Calculated properties

Calculations on Ni$_4$GeSi$_3$ (R3, rhombohedral) ((0001) biaxial strain, ε = -3%) with DFT (PBE) yield a lattice constant a of 6.241 Å, a c-axis length of 8.321 Å, a D$_{calc}$ of 6.952 g/cc, an average nearest-neighbor distance of 2.353 Å, a distance from germanium to the closest atom in its first coordination shell of 2.447 Å and a maximum distance from Ge to its first-shell neighbors of 2.552 Å.